Within r2SCAN+rVV10 and r2SCAN, orthorhombic BiMgBa2As (space group Cmc21) is found to have a max. longitudinal piezo coefficient e of 0.45 C/m², a largest longitudinal piezoelectric charge coefficient of 15.4 pC/N, a maximum piezoelectric strain constant in shear of 30.7 pC/N, a hydrostatic charge coefficient dh (absolute value) of 2.4 pC/N, a maximum longitudinal piezoelectric voltage coefficient of 98.9 mV m/N and a highest electromechanical coupling constant K² (thickness mode) of 2.6 %.